Calculated properties

When interstitial H at the 1/2⟨110⟩ edge dislocation in cubic Ni (Fm-3m) (b = 1/2⟨110⟩, ξ ∥ ⟨112⟩, (111) glide plane, defect repeated periodically every 8.7 Å along the line) is calculated with RPBE (remark: the same calculation in r2SCAN missed its lab check; may be wrong, to judge by measurements), the binding energy to the dislocation (positive = attractive) is 0.13 eV.